First-principles data

In-Ga-Zn oxide (amorphous, 1:4:1 metal atomic ratio), O atom (bonded to 3 Ga; 3.48 Å from the defect) at an O vacancy holding two H (charge 0; as two H on metals; the missing O was bonded to 2 Ga and 1 Zn; nearest metals Ga at 1.8 Å, Ga at 2.4 Å, Zn at 2.6 Å, Ga at 3.0 Å and Ga at 3.6 Å) / LAK on r2SCAN geometries (remark: such values missed their lab check; a learned potential made the glass; includes a lasting rearrangement of the glass) / quadrupole coupling C_Q of ¹⁷O: 5.03 MHz
TiN(111), with a full layer of O in the places of the next N, recoil ejection of N from the surface, kick along the outward normal to the N atom, which has 6 N-Ti bonds to the surface and lies 2.18 Å below the highest atom, 0.93 nm² cell at 0 K / r2SCAN+rVV10 on r2SCAN geometries (remark: not checked against measurements) / frozen-atom removal energy (to take neutral N far away with every atom frozen): 8.33 eV
Rh(acac) + HF → RhH(acac)F (oxidative addition, gas phase), acac: acetylacetonate / PW6B95-D3(BJ)//ωB97X-D3(BJ) (remark: the same calculation in ωB97M-V missed its lab check on activation energies; a ground state's spin is unsure) / activation enthalpy at 298 K (from separated reactants, singlet path): -7.5 kJ/mol
zincblende AsB, B-vacancy-assisted migration of B-site Ge, path: the lowest for long-range travel, charge -2 / r2SCAN (remark: a rival form or path lies close; not checked against measurements) / migration barrier at a hydrostatic volume change of -1.5%: 3.855 eV / migration barrier at a hydrostatic volume change of +1.5%: 3.776 eV / migration barrier at -2% biaxial strain in the (001) plane in the most favourable orientation: 3.694 eV / migration barrier at +2% biaxial strain in the (001) plane in the most favourable orientation: 3.553 eV / migration barrier at -1% strain under uniaxial stress along [110] in the most favourable orientation: 3.775 eV / migration barrier at +1% strain under uniaxial stress along [110] in the most favourable orientation: 3.761 eV
In-Ga-Zn oxide (amorphous, 5:1:3 metal atomic ratio), O atom (bonded to 3 In and 1 Zn; 2.83 Å from the defect) at interstitial H (charge -1; as H on metal; nearest metals In at 2.0 Å, In at 2.0 Å, Zn at 2.6 Å, Zn at 3.0 Å and Ga at 3.2 Å) / r2SCAN (remark: not checked against measurements; a learned potential made the glass; usually not the lowest form at this charge; without the cell's charged background, about 0.2 eV higher per unit of positive charge; with the core hole its sign may differ) / initial-state O 1s binding-energy shift (relative to its element's mean in the defect-free film): 0.16 eV / initial-state O 1s binding-energy shift (relative to the same atom without the defect): -0.10 eV
rutile O2Ti, substitutional Ni on the Ti site, charge +2, spin 1, about Cs symmetry, nucleus: O with 3 Ti at 1.88 to 2.13 Å, 2.74 Å from the atom with the most spin / r2SCAN on HSE06 geometries (remark: a lower, rearranged state exists; the ground state is unsure) / quadrupole coupling eQVzz/h of ¹⁷O: -1.60 MHz / net spin on the atom (in its Voronoi cell): 0.065 electrons
atomic H adsorbed on Al-terminated RuAl(100) precovered with 2.5 acac per nm², 1.61 nm² cell, acac: acetylacetonate / r2SCAN+rVV10//rev-vdW-DF2 (remark: the same calculation in rev-vdW-DF2 missed its lab check on clean surfaces) / formation energy (against H2(g)): -0.22 eV
C2SiTi3 [P63/mmc], substitutional Ta on the Ti site, most stable of the symmetry-inequivalent sites / r2SCAN (remark: not checked against measurements) / solution energy (against bulk Ta and bulk Ti): 0.17 eV